Computed values

Ag5AuGa2 [Immm, No. 71]; r2SCAN; imaginary part of the interband dielectric function at 0.5 eV 62; imaginary part of the interband dielectric function at 0.75 eV 39; imaginary part of the interband dielectric function at 1 eV 29; imaginary part of the interband dielectric function at 1.25 eV 24; imaginary part of the interband dielectric function at 1.5 eV 19; imaginary part of the interband dielectric function at 2 eV 15
BPrPt4 [P6/mmm, No. 191]; r2SCAN; imaginary part of the interband dielectric function at 3 eV 14; imaginary part of the interband dielectric function at 5 eV 6.8